Calculated properties

formula	space group	functional	density of states N(E) averaged over approximately EF ± 0.4 eV [states/eV per atom]	spin polarisation of the electronic states near the Fermi level [%]	maximum local spin moment [μ_B]
PdFe₄Ni₂	P-1	DFT (PBEsol)	1.004	-43.87	2.664